VMo₂Si₃C₆ (space group P3m1, no. 156), +3% uniaxial strain along [1-100], other dimensions held; DFT (r2SCAN); avg. NN distance rNN: 1.934 Å; shortest bond length from Si to its first coordination sphere: 1.907 Å; distance from Si to its farthest first-shell neighbor: 1.947 Å
BaCrSe3 (space group Pm-3m), on the lattice of BaMoSe3; DFT-PBEsol; avg. NN distance rNN: 2.696 Å; mean Cr-site bond distance (CN = 6): 2.490 Å
CrCo₂ (space group Cmcm, no. 63), +2% biaxial strain in the (001) plane, other dimensions held; DFT (r2SCAN); avg. NN distance rNN: 2.439 Å; shortest bond length from Cr to its first coordination sphere: 2.441 Å; distance from Cr to its farthest first-shell neighbor: 2.520 Å
CuGeF₆ (space group R3̄, no. 148), on the lattice of CuSiF6; DFT (r2SCAN); avg. NN distance rNN: 1.825 Å; mean Ge-site bond distance (CN = 6): 1.802 Å
VRh3 (space group Pm-3m), +1.6% biaxial strain in the (001) plane, other dimensions held; DFT (r2SCAN); avg. NN distance rNN: 2.694 Å; shortest bond length from V to its first coordination sphere: 2.694 Å; distance from V to its farthest first-shell neighbor: 2.715 Å
Ni₅InCu₄Bi₂ (space group Cm, no. 8), on the lattice of Ni5AgCu4Bi2; DFT-PBEsol; avg. NN distance rNN: 2.544 Å; mean In-site bond distance (CN = 14): 2.747 Å
Y₂MnZrS₆ (space group R3, no. 146), spins 120° spiral; DFT-PBEsol; avg. NN distance rNN: 2.530 Å
MgSnO₃ (magnesium metastannate) (space group P4mm, no. 99), on the lattice of MgTiO3; r2SCAN+D3(BJ); avg. NN distance rNN: 1.968 Å; mean Sn-site bond distance (CN = 5): 1.962 Å